Computed values

formula  space group  theory  remark  result
Sc₆V₇C₁₂  R-3  r2SCAN meta-GGA  -  bulk modulus B0 218 GPa
Ca₃CeAgV₃O₁₃  P-1  r2SCAN+U  -  crystal density 4.28 g cm⁻³; signed distance to the hull of all other phases (positive above) 29 meV/atom
Be2Ti3N4  R-3m  r2SCAN meta-GGA  -  net spin moment 0.0 μB/atom
Y₈Rh₅O₈(OH)₄Se₄S₄  P2/m  r2SCAN+D4  -  bulk modulus B0 94 GPa
(01-11)-oriented Y₅Cu₄Sb₃ surface  P-3m1  r2SCAN meta-GGA  perhaps lowered by a distortion  surface formation energy 1.1 J/m2
(111)-oriented barite-type SrBeF₄ surface  -  r2SCAN meta-GGA  -  surface formation energy 0.6 J/m2
LiAl₅O₂N₄  Pmc2₁  r2SCAN meta-GGA  -  V/N 10 Å3/atom
Ta₇MoN₈  P-62m  r2SCAN meta-GGA  -  V/N 11 Å3/atom